r2SCAN predicts that GaIrRhY2 [Imm2] has an electric field gradient Vzz at Ir of -34.6 ×10²¹ V/m² and a η of the EFG at Ir of 0.87.
r²SCAN+rVV10 gives PtNiTe2 [P3m1] an electric field gradient Vzz at Pt of 8.13 ×10²¹ V/m² and a η of the EFG at Pt of 0.05.
r²SCAN with spin–orbit coupling gives holes in C3H11AlOSi [C2/c] (remark: The holes are so heavy that they may hop rather than move in bands, which the calculation assumes) a thermopower at 300 K for a doping level of 1e+21 cm⁻³ of 134 uV/K.
r²SCAN+rVV10 predicts that CaAg2F6 [P-1] has a formation enthalpy of -2.28 eV/atom.
r2SCAN predicts that Zn2V5 [I4/mmm] has a Néel transition temperature of 659 K, a θCW of -427 K and a width of the magnon spectrum of 676 meV.
r²SCAN+rVV10 gives the Mössbauer hyperfine parameters of 197Au in BiZnAu [R-3m] an Au quadrupole splitting of 0.24 mm/s.
r²SCAN with HSE06 band edges predicts that Zr incorporated on the La sublattice in double perovskite MgLa2GeO6 has a (-2/-3) CTL below the CBM of 0.43 eV.
r2SCAN predicts that PuPaK2O6 [P4/mmm] has a crystal binding energy relative to isolated atoms of 5.91 eV/atom and a calculated density of 6.73 g/cm³.